Crystal & Symmetry & System & Theory & Quadrupole coupling eQVzz/h of ⁶⁷Zn [MHz] & Net spin on the atom (in its Voronoi cell) [electrons] \\
\hline
wurtzite ZnO & P63mc & Cu on Zn's site next to interstitial H, charge +1, spin 1/2, about Cs symmetry, nucleus: Zn with 4 O at 1.96 to 2.02 Å, 3.04 Å from the atom with the most spin, mean of 2 alike & r2SCAN on HSE06 geometries & 7.42 & 0.002 \\
InGaZnO$_{4}$ (IGZO) & P2/m, #10 & Si substitutional on Ga complexed with a N substitutional on O (SiGa–NO), Ga and Zn ordered in rows, charge +1, spin 1/2, on the O site with 2 Ga and 2 Zn at a mean 2.03 Å, about C1 symmetry, nucleus: Zn with 3 O at 1.97 to 2.00 Å and 1 N at 2.04 Å, 2.04 Å from the atom with the most spin & DD-PBE0 on HSE06 geometries & -7.50 & 0.002 \\